Computed values

SrCuCo2F8 (space group Cmmm) by HSE06 hybrid DFT → maximum local spin moment 2.784 μB
Zr2Rh2Au (space group P4/mbm, #127), (100) surface plane, 7.3 Å film by HSE06 hybrid DFT → calculated VBM–CBM gap 0.00 eV
MgCd6Se3Te4 (space group R3m, #160), In on the Cd site (InCd) (site 5 of 6), 1 in 18 by r2SCAN+D4 → substitutional energy 0.83 eV
Y4AgSeS2 (space group P2/m, #10) by HSE06 hybrid DFT → DOS within ~0.4 eV of EF 0.450 states/eV per atom
In3Ga2P4As (space group Cm), Hg substituting for Ga (site 2 of 2), 1 in 6 by HSE06 hybrid DFT → calculated maximum gap around the Fermi energy 1.315 eV, calculated electronic gap between occupied and empty levels 0.000 eV
TiV2Ir (space group F-43m, #216) by r2SCAN meta-GGA → DOS within ~0.4 eV of EF 0.825 states/eV per atom
TiMo5Al2 (space group R-3m), neutral Mo vacancy (next to 4 Al, 9 Mo and 1 Ti), 32-atom cell by SOGGA11 → DOS within ~0.4 eV of EF 0.836 states/eV per atom
Cs2TlCl5 (space group I4mm, #107), (100) surface plane, 19.3 Å film by SOGGA → ionisation energy 7.09 eV
Ta3WMo2 (space group P4/mmm, #123), (101) surface plane, 9.1 Å film by HISS → calculated VBM–CBM gap 0.00 eV
NaRhS2 (space group P-3m1), (11-20) surface, 7.2 Å film by HSE06 hybrid DFT → ionisation energy 5.31 eV
W3NbMo2Pt2 (space group I2_12_12_1, #24) by DFT (PBEsol) → average volume per atom 15.5 Å³ per atom
Zr3Ir (space group Pm-3n, #223) by DFT (PBEsol) (remark: doubtful: the cell is unstable against strain in DFT) → single-crystal elastic constant C11 202.4 GPa, single-crystal elastic constant C12 125.7 GPa, single-crystal elastic constant C44 -23.97 GPa
Sc3AlGe2Se2 (space group I4/mmm) by DFT (PBEsol) → bulk elastic modulus 83 GPa
In3PAs2 (space group P-3m1), (10-10) surface, 6.8 Å film by HSE06 hybrid DFT → work function 4.24 eV
Zr4NbNi5Sn5 (space group R3m), Al substituting for Sn (site 5 of 5), 1 in 15 by r2SCAN+SOC (remark: doubtful: it includes the strain energy of another functional's geometry) → substitutional energy 0.13 eV
Ag2CdP2S6 (space group C2/c, #15), atomically thin sheet, 1 layer by r2SCAN+D3(BJ) → average electron effective mass 0.22 m_e